First-principles data

Mg3Cd5O8 (P3m1, trigonal) by mBJ -> directionally averaged hole effective mass (harmonic mean) 1.467 mₑ
CO2 (carbon dioxide) (P6222, hexagonal) by r²SCAN -> effective mass of electrons 1.23 mₑ
Au2PbSnS5 (P3m1, trigonal) by vdW-DF-cx -> average DOS within approximately ±0.2 eV of the Fermi level 0.533 states/eV per atom
SbVSe4 (P-6m2, hexagonal), +1% biaxial strain in the (0001) plane by PBE+D3(BJ) -> average DOS within approximately ±0.2 eV of the Fermi level 0.448 states/eV per atom, spin polarisation near the Fermi level -15.77 %, maximum atom-resolved spin moment 0.996 μ_B, strain energy 1.687 meV/atom, average in-plane stress (tensile positive) 1.194 GPa
SnSSe (P3m1, trigonal) by DFT-LDA (remark: doubtful: it includes the strain energy of another functional's geometry) -> heat of formation -0.41 eV per atom
InBAsSb (P3m1, trigonal) by PET-MAD-S 1.6 (machine-learned potential) -> stiffness matrix element C44 29.89 GPa, Hill-averaged Poisson ratio 0.253, empirical Vickers hardness estimate 5.945 GPa, longitudinal acoustic velocity (polycrystalline average) 4.521 km/s, shear sound speed (polycrystalline) 2.600 km/s, Debye temperature from elastic constants 302.4 K
RuCoNiSi6 (P3m1), at 15 GPa by GGA-PBEsol -> average DOS within approximately ±0.2 eV of the Fermi level 0.316 states/eV per atom
TaNbC2 (R-3m, rhombohedral), at 1.5 GPa by r²SCAN -> V/N 11.1 Å³ per atom